Calculations on Zr3HfCN3 (P4mm) with DFT (PBEsol) yield a B_0 of 264 GPa. With HSE06 hybrid DFT, we obtain for PdRh2Ru (P4/mmm) a theoretical energy band gap of 0.00 eV. With DD-r²SCANH, we obtain for Zn6Mg2S5Se3 (P3m1) a theoretical largest eigenvalue gap in the neighborhood of the Fermi level of 3.269 eV and a theoretical E_LUMO − E_HOMO of 3.269 eV. With PET-OMAD-S (machine-learned potential), we obtain for Bi substituting for Cd (Bi_Cd) (site 1 of 2) in Hg2CdTe3 (Pm) (1 in 4) a substitution energy E_sub of 1.10 eV.